According to r²SCAN+rVV10, the reaction Sn-O + CH3OH → Sn-OCH3 + H-O of one molecule with one Sn-O bond in amorphous SnO2 (at one 1.92 Å bond picked for a low transition state, with the attacked Sn bonded to 6 O, and the leaving O to 2 Sn at an angle of 140° to the bond, with the molecule beside it, before it reacts) (remark: a learned potential made the glass; other bonds change too) has a distance from the attacked Sn to the leaving O of 1.93 Å, a distance from the attacked Sn to the molecule's O of 4.15 Å, a distance from the molecule's O to the transferred H of 1.12 Å and a distance from the leaving O to the transferred H of 3.90 Å.